Computed values

Within PBEsol+D3, the alpha-LiAlO2(11-20) surface (12.7 Å thick) is found to have an electron affinity of 2.3 eV.

The v_In^0 defect (site 3 of 4) in monoclinic In4AlPAs4 (space group No. 8) (30-atom supercell, referenced to the pure elements) was studied in WC (remark: doubtful: it includes the strain energy of another functional's geometry), where its formation energy equals 4.1 eV.

The O_C defect in hexagonal Nb2W3C2N3 (space group No. 187) (1-in-8 replacement) was studied in r2SCAN+rVV10, where its density of states within about 0.4 eV of the Fermi level equals 0.275 states/eV per atom.

Within Stillinger-Weber (force field), tetragonal Zn2SeS (space group No. 115) is found to have an energy of mixing from ZnS and ZnSe in the F-43m structure of 10.14 meV/atom.